DFT results

- Fd-3m Si(100) on P212121 As2O5(100): r2SCAN+rVV10 with HSE06 band edges barrier height for holes going from Si to As2O5 3.29 eV, barrier height for electrons going from As2O5 to Si 0.62 eV
- tetragonal PrOBr(001) on cubic Lu2O3(110): r2SCAN+rVV10 with HSE06 band edges (remark: 4f levels left out) barrier height for holes going from PrOBr to Lu2O3 -1.51 eV, barrier height for electrons going from Lu2O3 to PrOBr -1.85 eV
- tetragonal Ba4As2O(001) on cubic MgSe(100): r2SCAN+rVV10 with HSE06 band edges barrier height for holes going from Ba4As2O to MgSe 1.05 eV, barrier height for electrons going from MgSe to Ba4As2O -0.36 eV
- monoclinic MgV2O6(001) on rhombohedral Al2O3(01-12): r2SCAN+rVV10 with HSE06 band edges barrier height for holes going from MgV2O6 to Al2O3 -0.57 eV, barrier height for electrons going from Al2O3 to MgV2O6 -4.78 eV